The reaction Se-Se + HCl → Se-Cl + H-Se of one molecule with one Se-Se bond in amorphous phase of As2Se3 (single bond picked as typical, 2.33 Å, attacked Se with Se/As neighbour counts 1/1, leaving Se with Se/As counts 1/1, angle 108° to the bond) was studied in PBE0-D3(BJ) on r2SCAN+rVV10 geometries (remark: the same calculation in r2SCAN+rVV10 missed its lab check on reaction energies; a learned potential made the glass; includes a settling of the glass itself), where its reaction energy (from the free gas and the empty glass, negative if favourable) equals 0.19 eV.

Within DD-r2SCAN, V(O)–Mg(Si) in low quartz (SiO2) (net spin moment: 1 μB for charge -1, 0 μB for charge -2, metastable defect configuration for charge -2) is found to have a transition level above valence band (-1/-2) of 7.25 eV and a transition level below conduction band (-1/-2) of 3.33 eV.